1. a shorted capacitor of polar (Pca21) Hf0.5Zr0.5O2 (001) between Mo(110) electrodes, 8 cation planes thick, ordered alloy, bcc Mo strained to fit the film, abrupt single-domain model, polarization counted from cubic fluorite, with Y in place of all the outermost cations and 1/2 O removed for each outermost cation at its top interface, polarized toward the top interface, at the interface that the polarization points toward: r2SCAN+rVV10 (remark: not checked against measurements; the film reconstructed here) film–electrode spacing, measured from the outermost cations to the first electrode plane 2.76 angstrom, electrode rumpling (first atomic layer) 0.21 angstrom, Bader charge per unit area of the electrode half nearer the interface -1.21 e/nm², average Bader charge per O atom in the film's outermost O layer -1.30 e, maximum O–cation rumpling at the film's termination (positive for O outward) 1.39 angstrom
2. metal-ferroelectric-metal stack of (001)-oriented P4mm PbTiO3 and Pt(001) electrodes at zero bias, 17 cation planes thick, ending in TiO2, fcc Pt strained to fit the film, abrupt single-domain model, with Nb in place of all the outermost cations at its top interface, polarized toward the top interface, at the interface that the polarization points toward: r2SCAN+rVV10 (remark: not checked against measurements) film–electrode spacing, measured from the outermost cations to the first electrode plane 2.12 angstrom, electrode rumpling (first atomic layer) 0.00 angstrom, Bader charge per unit area of the electrode half nearer the interface -3.82 e/nm², average Bader charge per O atom in the film's outermost O layer -1.20 e, maximum O–cation rumpling at the film's termination (positive for O outward) -0.68 angstrom
3. orthorhombic (Pca2_1) Hf0.5Zr0.5O2(001) ferroelectric capacitor with Ti-terminated TiN(111) electrodes at zero bias, 8 cation planes thick, ordered alloy, rock-salt TiN strained to fit the film, abrupt single-domain model, polarization counted from cubic fluorite, with Ti in place of all the outermost cations at its top interface, polarized toward the top interface, at the interface that the polarization points away from: r2SCAN+rVV10 (remark: not checked against measurements; the film became distorted at an interface) film–electrode spacing, measured from the outermost cations to the first electrode plane 2.77 angstrom, electrode rumpling (first atomic layer) 0.17 angstrom, Bader charge per unit area of the electrode half nearer the interface 6.13 e/nm², average Bader charge per O atom in the film's outermost O layer -1.40 e, maximum O–cation rumpling at the film's termination (positive for O outward) 1.67 angstrom
4. P4mm KNbO3(001) slab between two SrO-terminated SrRuO3(001) electrodes held at the same potential, 17 cation planes thick, ending in NbO2, cubic perovskite SrRuO3 strained to fit the film, abrupt single-domain model, at the interface that the polarization points toward: r2SCAN+rVV10 (remark: not checked against measurements) film–electrode spacing, measured from the outermost cations to the first electrode plane 2.04 angstrom, electrode rumpling (first atomic layer) 0.23 angstrom, Bader charge per unit area of the electrode half nearer the interface -0.18 e/nm², average Bader charge per O atom in the film's outermost O layer -1.28 e, maximum O–cation rumpling at the film's termination (positive for O outward) 0.01 angstrom